Ta$_{4}$PtB$_{2}$ (Cmmm) was studied in DFT-PBE, where its density equals 15.88 g/cm³, its energy above competing phases equals 141 meV/atom, its cohesive energy equals 7.77 eV/atom and its states at Fermi level equals 0.79 per eV per atom. defect chalcopyrite ZnGa2Se4 (I-4) was studied in DFT-PBE, where its density equals 4.93 g/cm³, its energy above competing phases equals -24 meV/atom and its cohesive energy equals 3.05 eV/atom. When it is measured, the density is 5.1 g/cm³. WS$_{2}$ (P-3m1) was studied in DFT-PBE, where its density equals 6.55 g/cm³, its energy above competing phases equals 295 meV/atom, its cohesive energy equals 5.37 eV/atom and its states at Fermi level equals 0.39 per eV per atom. When WS2 (C7, P63/mmc) is measured, the density is 7.5 g/cm³. When WS2 (P63/mmc) is measured, the cohesive energy is 5.71 eV per atom (heats of formation). Within DFT-r2SCAN, MgBeH$_{4}$ (I-4) is found to have a density of 0.94 g/cm³, an energy above competing phases of 35 meV/atom and a cohesive energy of 2.62 eV/atom. Within DFT-r2SCAN, monoclinic NaMnO$_{2}$ is found to have a density of 4.25 g/cm³, an energy above competing phases of -59 meV/atom and a cohesive energy of 4.57 eV/atom. Experiment gives NaMnO2 (β, Pmmn) a density of 4.2 g/cm³. Within DFT-r2SCAN, Mg$_{4}$Nb$_{2}$O$_{9}$ (P-3c1) is found to have a density of 4.39 g/cm³, an energy above competing phases of -16 meV/atom and a cohesive energy of 6.02 eV/atom. K$_{3}$NbSe$_{4}$ (I-43m) was studied in r²SCAN+rVV10, where its density equals 3.49 g/cm³ and its cohesive energy equals 3.83 eV/atom. Within r²SCAN+rVV10, η-Hf3N2 (R-3m) is found to have a density of 13.60 g/cm³, a cohesive energy of 7.61 eV/atom and a states at Fermi level of 0.251 per eV per atom.